| formula | case | theory | remark | result |
|---|---|---|---|---|
| unmodified HfO2(001) in the monoclinic phase | ordered monolayer of the phosphonic acid C7H9O3P (R-PO(OH)2 → RPO3H* + H*, R = benzyl, H* on a surface anion), 3.79 molecules/nm², 2 per cell | rev-vdW-DF2 | this kind of calculation missed its lab check; such changes were mostly too negative; the surface may rebuild to a lower form; includes a rearrangement of the surface | work function change upon coating (vacuum level shift, no band bending) -1.51 eV |
| bare rutile SnO2(110) | ordered monolayer of the carboxylic acid C12H22O2 (R-COOH → RCOO* + H*, R = undec-10-enyl, H* on a surface anion), 2.33 molecules per nm², 1 per cell | r2SCAN+rVV10 on rev-vdW-DF2 geometries | this kind of calculation missed its lab check; sensitive to the slab's thickness; such changes were mostly too negative | work function change upon coating (vacuum level shift, no band bending) -2.01 eV |
| pristine (111) facet of Pd | ordered monolayer of the phosphonic acid C12H27O3P (R-PO(OH)2 → RPO3H* + ½ H2, R = dodecyl), 4.36 molecules/nm², 2 per cell | rev-vdW-DF2 | this kind of calculation missed its lab check; r2SCAN+rVV10's magnetism here may be an artefact; such changes were mostly too negative; without spin, though the layer may be magnetic | ΔΦ -1.62 eV |
| uncoated rutile-phase TiO2(110) | ordered monolayer of the carboxylic acid C5H10O2 (R-COOH → RCOO* + H*, R = butyl, H* on a surface anion), 5.23 molecules/nm², 2 per cell | r2SCAN+rVV10 on rev-vdW-DF2 geometries | this kind of calculation missed its lab check; sensitive to the slab's thickness; such changes were mostly too negative; not every molecule is bonded to the surface; protons moved, so the layer isn't quite the equation's product | work function change upon coating (vacuum level shift, no band bending) -2.08 eV |
| pristine (111) facet of Ir | ordered monolayer of the phosphonic acid C12H24F3O3P (R-PO(OH)2 → RPO3H* + ½ H2, R = 12,12,12-trifluorododecyl), 3.14 molecules/nm², 1 per cell | optB88-vdW on rev-vdW-DF2 geometries | this kind of calculation missed its lab check; such changes were mostly too negative; noisy by about 0.05 eV | ΔΦ -1.23 eV |
| pristine (111) facet of Au | ordered monolayer of the carboxylic acid C3H6O2 (R-COOH → RCOO* + ½ H2, R = ethyl), 3.92 molecules/nm², 2 per cell | optB88-vdW on rev-vdW-DF2 geometries | this kind of calculation missed its lab check; such changes were mostly too negative; noisy by about 0.05 eV; without the herringbone reconstruction | ΔΦ -0.82 eV |
| bare WC(0001), ending in W | ordered monolayer of the phosphonic acid C4H11O3P (R-PO(OH)2 → RPO3H* + ½ H2, R = butyl), 4.55 molecules/nm², 1 per cell | rev-vdW-DF2 | this kind of calculation missed its lab check; such changes were mostly too negative | ΔΦ -2.92 eV |
| pristine (110) facet of W | ordered monolayer of the carboxylic acid C7H5F9O2 (R-COOH → RCOO* + ½ H2, R = 1H,1H,2H,2H-perfluorohexyl), 2.83 molecules/nm², 1 per cell | rev-vdW-DF2 | this kind of calculation missed its lab check; such changes were mostly too negative; a carboxylate has bent over, and binds through its carbon too | ΔΦ 0.00 eV |
| bare hexagonal La2O3(0001) | ordered monolayer of the thiol C6H6S (R-SH → RS* + H*, R = phenyl, H* on a surface anion), 4.99 molecules per nm², 2 per cell | optB88-vdW on rev-vdW-DF2 geometries | this kind of calculation missed its lab check; such changes were mostly too negative; includes a rearrangement of the surface | work function change upon coating (vacuum level shift, no band bending) 0.11 eV |
| bare GaN(10-10) | ordered monolayer of the phosphonic acid C12H27O3P (R-PO(OH)2 → RPO3H* + H*, R = dodecyl, H* on a surface anion), 2.43 molecules per nm², 2 per cell | r2SCAN+rVV10 on rev-vdW-DF2 geometries | this kind of calculation missed its lab check; such changes were mostly too negative; protons moved, so the layer isn't quite the equation's product | work function change upon coating (vacuum level shift, no band bending) 0.71 eV |
| unpassivated (10-10) face of wurtzite ZnO | ordered monolayer of the phosphonic acid C6H6F9O3P (R-PO(OH)2 → RPO3H* + H*, R = 1H,1H,2H,2H-perfluorohexyl, H* on a surface anion), 2.98 molecules/nm², 1 per cell | r2SCAN+rVV10 on rev-vdW-DF2 geometries | this kind of calculation missed its lab check; such changes were mostly too negative | work function change upon coating (vacuum level shift, no band bending) 0.98 eV |
| unmodified MgO (100) surface | ordered monolayer of the amine C10H6F17N (R-NH2 → RNH2*, R = 1H,1H,2H,2H-perfluorodecyl), 3.79 molecules/nm², 2 per cell | optB88-vdW on rev-vdW-DF2 geometries | this kind of calculation missed its lab check; such changes were mostly too negative | work function change upon coating (vacuum level shift, no band bending) -0.41 eV |
| bare Rh(111) | ordered monolayer of the carboxylic acid C11H5F17O2 (R-COOH → RCOO* + ½ H2, R = 1H,1H,2H,2H-perfluorodecyl), 2.3 molecules per nm², 1 per cell | rev-vdW-DF2 | this kind of calculation missed its lab check; such changes were mostly too negative | ΔΦ -0.64 eV |
| bare tetragonal SrTiO3(001), SrO-ended | ordered monolayer of the phosphonic acid C18H39O3P (R-PO(OH)2 → RPO3H* + H*, R = octadecyl, H* on a surface anion), 3.3 molecules/nm², 1 per cell | r2SCAN+rVV10 on rev-vdW-DF2 geometries | this kind of calculation missed its lab check; such changes were mostly too negative; protons moved, so the layer isn't quite the equation's product; includes a rearrangement of the surface | work function change upon coating (vacuum level shift, no band bending) 1.70 eV |
| pristine (111) facet of Ni | ordered monolayer of the carboxylic acid C7H5F9O2 (R-COOH → RCOO* + ½ H2, R = 1H,1H,2H,2H-perfluorohexyl), 3.21 molecules/nm², 1 per cell | rev-vdW-DF2 | this kind of calculation missed its lab check; such changes were mostly too negative | ΔΦ 0.56 eV |
| pristine (111) facet of Pt | ordered monolayer of the alkyne C10H18 (R-C≡CH → RCC* + ½ H2, R = octyl), 3.75 molecules/nm², 1 per cell | r2SCAN+rVV10 on rev-vdW-DF2 geometries | this kind of calculation missed its lab check; such changes were mostly too negative | ΔΦ -2.37 eV |
| pristine (111) facet of Al | ordered monolayer of the carboxylic acid C13H10O2 (R-COOH → RCOO* + ½ H2, R = biphenyl-4-yl), 3.63 molecules/nm², 1 per cell | optB88-vdW on rev-vdW-DF2 geometries | this kind of calculation missed its lab check; such changes were mostly too negative; noisy by about 0.05 eV; a thicker slab binds a little more weakly | ΔΦ -1.19 eV |
| pristine (100) facet of Cu | ordered monolayer of the thiol C11H22S (R-SH → RS* + ½ H2, R = undec-10-enyl), 5.26 molecules/nm², 2 per cell | optB88-vdW on rev-vdW-DF2 geometries | this kind of calculation missed its lab check; without the metal adatoms that real thiolates bind; such changes were mostly too negative; noisy by about 0.05 eV | ΔΦ -1.44 eV |
| unmodified AlN (10-10) surface | ordered monolayer of the phosphonic acid C7H9O3P (R-PO(OH)2 → RPO3H* + H*, R = benzyl, H* on a surface anion), 2.59 molecules/nm², 2 per cell | rev-vdW-DF2 | this kind of calculation missed its lab check; such changes were mostly too negative; protons moved, so the layer isn't quite the equation's product | work function change upon coating (vacuum level shift, no band bending) 0.45 eV |
| uncoated rutile-phase GeO2(110) | ordered monolayer of the amine C18H39N (R-NH2 → RNH2*, R = octadecyl), 4.2 molecules/nm², 3 per cell | r2SCAN+rVV10 on rev-vdW-DF2 geometries | this kind of calculation missed its lab check; sensitive to the slab's thickness; such changes were mostly too negative; not every molecule is bonded to the surface | work function change upon coating (vacuum level shift, no band bending) -3.05 eV |
| pristine (0001) facet of Co | ordered monolayer of the carboxylic acid C12H24O3 (R-COOH → RCOO* + ½ H2, R = 11-hydroxyundecyl), 5.44 molecules/nm², 2 per cell | r2SCAN+rVV10 on rev-vdW-DF2 geometries | this kind of calculation missed its lab check; such changes were mostly too negative | ΔΦ -1.17 eV |
| bare ZrN(100) | ordered monolayer of the thiol C4H10S (R-SH → RS* + ½ H2, R = butyl), 4.77 molecules per nm², 1 per cell | r2SCAN+rVV10 on rev-vdW-DF2 geometries | this kind of calculation missed its lab check; such changes were mostly too negative | ΔΦ 1.05 eV |
| bare RuAl(110) | ordered monolayer of the carboxylic acid C19H38O2 (R-COOH → RCOO* + ½ H2, R = octadecyl), 3.19 molecules per nm², 2 per cell | r2SCAN+rVV10 on rev-vdW-DF2 geometries | this kind of calculation missed its lab check; r2SCAN+rVV10's magnetism here may be an artefact; such changes were mostly too negative | ΔΦ -1.09 eV |